Simulation summary

- HfCrFe2 in P4/mmm, -3.6% uniaxial strain along [001]: PW91 min. optical phonon freq. at Γ (imag. as negative) 108.2 cm^-1
- SnSi2Ge3 in Imm2, +1.2% biaxial strain in the (001) plane: DFT (PBEsol) min. optical phonon freq. at Γ (imag. as negative) 63.85 cm^-1
- CdZn2S2Te in Imm2: MACE-MPA-0 (machine-learned potential) min. optical phonon freq. at Γ (imag. as negative) 39.05 cm^-1
- MgInAlO4 in R3m: DFT (PBE) min. optical phonon freq. at Γ (imag. as negative) 117.7 cm^-1